First-principles data

* Zr₆MoAg (C2/m), W_Mo, on 1 of 4 sublattice sites: r2SCAN DOS near EF (about ±0.4 eV) 1.027 states/eV per atom
* tantalum disilicide (TaSi₂) (P3₁12), Re_Si, on 1 of 18 sublattice sites: r2SCAN DOS near EF (about ±0.4 eV) 0.339 states/eV per atom
* Ti₄Al (C2/c): r²SCAN+SOC (remark: doubtful: the average over energy may be far from the value at the Fermi level itself, and can even change the other way) DOS near EF (about ±0.4 eV) 1.210 states/eV per atom
* RhCu₂In (P4/mmm), Hg_In, on 1 of 8 sublattice sites: HSE06 DOS near EF (about ±0.4 eV) 0.192 states/eV per atom
* Zr₂TiIr₂RhIn₃ (Amm2): rMS-RPBEl (remark: doubtful: the average over energy may be far from the value at the Fermi level itself, and can even change the other way) DOS near EF (about ±0.4 eV) 0.476 states/eV per atom
* Pd₅Se₂ (C2/c): optB88-vdW DOS near EF (about ±0.4 eV) 0.669 states/eV per atom
* MoAlN₂ (P3m1), C_N (next to 3 Al and 1 Mo), 25% C doping: PBEsol DOS near EF (about ±0.4 eV) 0.448 states/eV per atom
* IrGe₂ (Fm3̄m): GAM DOS near EF (about ±0.4 eV) 0.434 states/eV per atom
* SnSi₅C₄Ge₂ (Pmm2), neutral Ge_Sn, 48-atom simulation cell: GFN1-xTB (tight binding) DOS near EF (about ±0.4 eV) 0.056 states/eV per atom
* Hf₄CoBi₂ (C2/c), Ir_Co, on 1 of 4 sublattice sites: HSE03 DOS near EF (about ±0.4 eV) 0.550 states/eV per atom
* Ti4Ni3 (R-3), Mn substituting for Ti (site 1 of 3), 1 in 16: r²SCAN+rVV10 DOS near EF (about ±0.4 eV) 1.085 states/eV per atom
* A15 Nb₃Rh, Au_Rh, 6.25% Au doping: HSE06 DOS near EF (about ±0.4 eV) 0.612 states/eV per atom
* Hf4SnGe (P4/mcc), Al substituting for Ge, 12.5% Al: r2SCAN DOS near EF (about ±0.4 eV) 0.448 states/eV per atom
* La2Co5B4 (Fmmm), Pt substituting for Co (site 1 of 3), 1 in 15: r²SCAN+rVV10 DOS near EF (about ±0.4 eV) 0.464 states/eV per atom
* scandium monoselenide (ScSe) (P6₃/mmc), neutral Bᵢ, 36-atom simulation cell: LDA DOS near EF (about ±0.4 eV) 0.665 states/eV per atom
* Mg₆Sn₅Bi (C2/m): r²SCAN+SOC DOS near EF (about ±0.4 eV) 0.384 states/eV per atom
* Sc₄PdNi₂Ag (R3̄m), neutral Sc_Pd, 32-atom simulation cell: r²SCAN+rVV10 DOS near EF (about ±0.4 eV) 0.737 states/eV per atom
* Pt₃Se₄ (R3̄m), P_Se (site 2 of 2), on 1 of 16 sublattice sites: HISS DOS near EF (about ±0.4 eV) 0.227 states/eV per atom
* YSc₂RhAl₃Si₂ (Amm2): PBEsol DOS near EF (about ±0.4 eV) 0.344 states/eV per atom
* Ca₂Ag₇Al₃ (P2/m): r2SCAN DOS near EF (about ±0.4 eV) 0.382 states/eV per atom
* TiTaNbRu₃ (P4mm), neutral Ta_Ti, 24-atom simulation cell: HSE06 DOS near EF (about ±0.4 eV) 0.526 states/eV per atom
* V3Mo (Fm-3m), neutral Mo vacancy, 32-atom cell: LDA (VWN) DOS near EF (about ±0.4 eV) 1.379 states/eV per atom
* TaCr2 (Fd-3m), Pb substituting for Cr, 1 in 16: MS-PBEl DOS near EF (about ±0.4 eV) 0.850 states/eV per atom
* LaCo4Al (P-6m2), Zr substituting for La, 1 in 6: r2SCAN DOS near EF (about ±0.4 eV) 0.872 states/eV per atom, electron spin polarization in an energy window around EF -48.37 %, cell spin magnetic moment 31.34 μB, largest local magnetic moment (spin contribution) 1.796 μB
* Mg₁₄NiSn (Amm2), neutral Va_Mg (site 4 of 7), 32-atom simulation cell: PBEsol DOS near EF (about ±0.4 eV) 0.407 states/eV per atom
* W₃Mo₃RuIr (R3), Pt_Ir, on 1 of 4 sublattice sites: LDA DOS near EF (about ±0.4 eV) 1.021 states/eV per atom
* Ba₄ScBi₃O₁₂ (Im3̄m), Pb_Bi, on 1 of 6 sublattice sites: PBEsol (remark: doubtful: the cells may differ in a second way, such as a distortion that only some of them made, so their differences needn't come from the stated change) DOS near EF (about ±0.4 eV) 0.125 states/eV per atom
* LaPdGa (P6̄m2): LDA DOS near EF (about ±0.4 eV) 0.787 states/eV per atom
* MgTiCu₄ (F4̄3m), Zr_Ti, on 1 of 4 sublattice sites: HSE06 DOS near EF (about ±0.4 eV) 0.436 states/eV per atom
* Mo₂Ru₃Co₂ (P3m1), Ni_Co (site 4 of 4), 25% Ni doping: HSE06 DOS near EF (about ±0.4 eV) 0.645 states/eV per atom, electron spin polarization in an energy window around EF -13.15 %, cell spin magnetic moment 7.915 μB, largest local magnetic moment (spin contribution) 2.271 μB
* Sc3FeSi3 (C2/m), Co substituting for Fe, 1 in 6: PBEsol DOS near EF (about ±0.4 eV) 0.636 states/eV per atom
* Ba₄BiSe₂ (I4₁/amd), I_Se, on 1 of 8 sublattice sites: HSE06 DOS near EF (about ±0.4 eV) 0.579 states/eV per atom